1. lone Sb ad-atom on Rh(110): transition-state theory on r2SCAN+rVV10 with PBEsol's prefactor (remark: this method missed its lab check on barriers; the slab's magnetism may be an artefact) single-path hopping rate in the second most favorable direction at 25 °C 8.7e-13 s⁻¹, single-path hopping rate in the second most favorable direction at 100 °C 6.7e-08 s⁻¹, single-path hopping rate in the second most favorable direction at 250 °C 0.025 s⁻¹, single-path hopping rate in the second most favorable direction at 400 °C 31 s⁻¹
2. single Cl adatom on clean GaN(10-10): transition-state theory on HSE06//r2SCAN+rVV10 with r2SCAN+rVV10's prefactor (remark: the same calculation in r2SCAN+rVV10 missed its lab check on barriers) single-path hopping rate in the second most favorable direction at 25 °C 4.3e-15 s⁻¹, single-path hopping rate in the second most favorable direction at 100 °C 1.2e-09 s⁻¹, single-path hopping rate in the second most favorable direction at 250 °C 0.0019 s⁻¹, single-path hopping rate in the second most favorable direction at 400 °C 5.3 s⁻¹
3. a single Zn adatom on Mo(211): transition-state theory on r2SCAN+rVV10 (remark: this method missed its lab check on barriers; the slab's magnetism may be an artefact) single-path hopping rate in the second most favorable direction at 25 °C 5.8e-07 s⁻¹, single-path hopping rate in the second most favorable direction at 100 °C 0.0037 s⁻¹, single-path hopping rate in the second most favorable direction at 250 °C 83 s⁻¹, single-path hopping rate in the second most favorable direction at 400 °C 21000 s⁻¹
4. isolated gold atom adsorbed on pristine monoclinic ZrO2(-111): transition-state theory on PBEsol with r2SCAN+rVV10's prefactor (remark: the same calculation in r2SCAN+rVV10 missed its lab check on barriers) single-path hopping rate in the second most favorable direction at 25 °C 71000 s⁻¹, single-path hopping rate in the second most favorable direction at 100 °C 2.3e+06 s⁻¹, single-path hopping rate in the second most favorable direction at 250 °C 1.2e+08 s⁻¹, single-path hopping rate in the second most favorable direction at 400 °C 1.1e+09 s⁻¹
5. single As adatom on clean GaAs(110): transition-state theory on HSE06//r2SCAN+rVV10 with r2SCAN+rVV10's prefactor (remark: the same calculation in r2SCAN+rVV10 missed its lab check on barriers; a lower route may have been missed) single-path hopping rate in the second most favorable direction at 25 °C 1.5e-07 s⁻¹, single-path hopping rate in the second most favorable direction at 100 °C 0.0012 s⁻¹, single-path hopping rate in the second most favorable direction at 250 °C 36 s⁻¹, single-path hopping rate in the second most favorable direction at 400 °C 11000 s⁻¹
6. lone Ni ad-atom on Ru(10-10): transition-state theory on RPBE with PBEsol's prefactor (remark: the same calculation in r2SCAN+rVV10 missed its lab check on barriers; the program warned about an electronic state; the slab's magnetism may be an artefact) single-path hopping rate in the second most favorable direction at 25 °C 0.00094 s⁻¹, single-path hopping rate in the second most favorable direction at 100 °C 1.2 s⁻¹, single-path hopping rate in the second most favorable direction at 250 °C 3900 s⁻¹, single-path hopping rate in the second most favorable direction at 400 °C 360000 s⁻¹
7. isolated In atom on 2×1-reconstructed Si(100) with each dimer atom capped by one H: transition-state theory on PBEsol with r2SCAN+rVV10's prefactor (remark: the same calculation in r2SCAN+rVV10 missed its lab check on barriers) single-path hopping rate in the second most favorable direction at 25 °C 11000 s⁻¹, single-path hopping rate in the second most favorable direction at 100 °C 390000 s⁻¹, single-path hopping rate in the second most favorable direction at 250 °C 2.4e+07 s⁻¹, single-path hopping rate in the second most favorable direction at 400 °C 2.4e+08 s⁻¹
8. single Al adatom on clean InAs(110): transition-state theory on r2SCAN+rVV10 (remark: this method missed its lab check on barriers; a lower site may have been missed; the adatom is metastable, as it's lower once it enters or rearranges the surface) single-path hopping rate in the second most favorable direction at 25 °C 19 s⁻¹, single-path hopping rate in the second most favorable direction at 100 °C 3900 s⁻¹, single-path hopping rate in the second most favorable direction at 250 °C 1.7e+06 s⁻¹, single-path hopping rate in the second most favorable direction at 400 °C 4.8e+07 s⁻¹
9. a single Ti adatom on Cu(110) under 1.5% of biaxial compression: transition-state theory on RPBE with r2SCAN+rVV10's prefactor (remark: not checked against measurements) single-path hopping rate in the second most favorable direction at 25 °C 1.3e-12 s⁻¹, single-path hopping rate in the second most favorable direction at 100 °C 1.1e-07 s⁻¹, single-path hopping rate in the second most favorable direction at 250 °C 0.050 s⁻¹, single-path hopping rate in the second most favorable direction at 400 °C 67 s⁻¹
10. single Ge adatom on clean RuAl(110): transition-state theory on r2SCAN+rVV10 with rev-vdW-DF2's prefactor (remark: this method missed its lab check on barriers; the slab's magnetism may be an artefact) single-path hopping rate in the second most favorable direction at 25 °C 5e-06 s⁻¹, single-path hopping rate in the second most favorable direction at 100 °C 0.023 s⁻¹, single-path hopping rate in the second most favorable direction at 250 °C 330 s⁻¹, single-path hopping rate in the second most favorable direction at 400 °C 67000 s⁻¹
11. a single Ru adatom on Co(0001) with a quarter monolayer of I: transition-state theory on r2SCAN+rVV10 with RPBE's prefactor (remark: not checked against measurements; the search for paths was incomplete; the added element's arrangement is assumed; the prefactor is assumed, and may be tenfold off) single-path hopping rate in the second most favorable direction at 25 °C 3.3e+06 s⁻¹, single-path hopping rate in the second most favorable direction at 100 °C 5.3e+07 s⁻¹, single-path hopping rate in the second most favorable direction at 250 °C 1.3e+09 s⁻¹, single-path hopping rate in the second most favorable direction at 400 °C 7.2e+09 s⁻¹